Computed values

Sn2AgPdLa (space group I-4m2, tetragonal); DFT (r2SCAN); electrons per atom (filled shells, La 5d) 2.1; band centre from the Fermi level (filled shells, La 5d) -1.97 eV; electrons per atom (filled shells, La 4f) 0.1; band centre from the Fermi level (filled shells, La 4f) -1.52 eV; electrons per atom (filled shells, Pd 4d) 9.4; band centre from the Fermi level (filled shells, Pd 4d) -2.96 eV
Au2Pd3Hf (space group Cmmm, orthorhombic); DFT (r2SCAN); interband ε2 (0.5 eV) 22; interband ε2 (0.75 eV) 20; interband ε2 (1 eV) 22; interband ε2 (1.25 eV) 27; interband ε2 (1.5 eV) 25; interband ε2 (2 eV) 23
Tb3SiBr3 (space group I4_132, cubic); hybrid DFT (HSE06) (remark: 4f levels left out); theoretical band gap 0.0 eV
BaSrCu2Se2F2 (space group P4mm); DFT (r2SCAN); quadrupole coupling size (Sr) 14.7 MHz; highest NQR line (Sr) 2.46 MHz; field gradient Vzz (Cu) -0.73 ×10²¹ V/m²; field gradient's asymmetry (Cu) 0.27; quadrupole coupling size (Cu) 3.88 MHz; highest NQR line (Cu) 1.96 MHz